DFT results

| Compound | Symmetry | Theory | Result |
|---|---|---|---|
| TbFe6Ga6 | Immm, #71 | r²SCAN | bulk modulus B 125 GPa |
| TlCuPtCl6 | P312, #149 | r2SCAN+rVV10 | electron density-of-states effective mass 2.0 m_e; effective density of states in the conduction band at 300 K 6.9e+19 cm⁻³; energy distance from the lowest conduction band to the next 0.42 eV; mh* 5.1 m_e; hole DOS effective mass 6.1 m_e; 300 K effective density of valence-band states NV 3.8e+20 cm⁻³ |